{"formula": "Os adatom on single-layer 1T-PtSe2", "xc": "r²SCAN+rVV10", "remark": "this method missed its lab check on metal adatoms; the adatom is metastable, as it's lower once it enters or rearranges the surface; functionals disagree on its spin", "adsorption energy referenced to the isolated gas-phase atom (negative if bound) [eV]": -3.363}
{"formula": "single Co atom adsorbed on Ag(111) at a biaxial strain of −1.5%", "xc": "r²SCAN+rVV10", "remark": "this method missed its lab check on metal adatoms", "adsorption energy referenced to the isolated gas-phase atom (negative if bound) [eV]": -2.533}
{"formula": "Mg/Rh(111) (single adatom)", "xc": "PBEsol", "remark": "the same calculation in r2SCAN+rVV10 missed its lab check on metal adatoms", "adsorption energy referenced to the isolated gas-phase atom (negative if bound) [eV]": -2.733}
{"formula": "Co single adatom on graphene, 1.5% biaxial stretch", "xc": "rev-vdW-DF2", "remark": "the same calculation in r2SCAN+rVV10 missed its lab check on metal adatoms; functionals disagree on its spin", "adsorption energy referenced to the isolated gas-phase atom (negative if bound) [eV]": -1.329}
{"formula": "single adsorbed tungsten atom on (111)-oriented gold strained 1.5% in biaxial tension", "xc": "PBEsol", "remark": "the same calculation in r2SCAN+rVV10 missed its lab check on metal adatoms; the adatom is metastable, as it's lower once it enters or rearranges the surface", "adsorption energy referenced to the isolated gas-phase atom (negative if bound) [eV]": -3.837}
{"formula": "Mn/Al(100) (single adatom)", "xc": "RPBE", "remark": "the same calculation in r2SCAN+rVV10 missed its lab check on metal adatoms", "adsorption energy referenced to the isolated gas-phase atom (negative if bound) [eV]": -2.550}
{"formula": "a single Zr adatom on bare TiC(100)", "xc": "RPBE", "remark": "the same calculation in r2SCAN+rVV10 missed its lab check on metal adatoms", "adsorption energy referenced to the isolated gas-phase atom (negative if bound) [eV]": -4.239}
{"formula": "single cobalt adatom on the (111) surface of platinum with quarter-monolayer carbon coverage", "xc": "PBEsol", "remark": "the same calculation in r2SCAN+rVV10 missed its lab check on metal adatoms; the added element's arrangement is assumed", "adsorption energy referenced to the isolated gas-phase atom (negative if bound) [eV]": -4.587}
{"formula": "Zr/Cu(110) (single adatom)", "xc": "r²SCAN+rVV10", "remark": "this method missed its lab check on metal adatoms; the adatom is metastable, as it's lower once it enters or rearranges the surface", "adsorption energy referenced to the isolated gas-phase atom (negative if bound) [eV]": -4.914}
{"formula": "lone Co adatom on the Pd-alloyed Ru(0001) surface, with Pd in 25% of top-layer sites", "xc": "r²SCAN+rVV10", "remark": "this method missed its lab check on metal adatoms; the added element's arrangement is assumed", "adsorption energy referenced to the isolated gas-phase atom (negative if bound) [eV]": -4.024}
{"formula": "a single Os adatom on monolayer MoTe2", "xc": "r²SCAN+rVV10", "remark": "this method missed its lab check on metal adatoms; the adatom is metastable, as it's lower once it enters or rearranges the surface", "adsorption energy referenced to the isolated gas-phase atom (negative if bound) [eV]": -2.854}
{"formula": "one adsorbed Bi atom on the bare (100) surface of ZrN", "xc": "r²SCAN+rVV10", "remark": "this method missed its lab check on metal adatoms; the program warned about an electronic state", "adsorption energy referenced to the isolated gas-phase atom (negative if bound) [eV]": -3.015}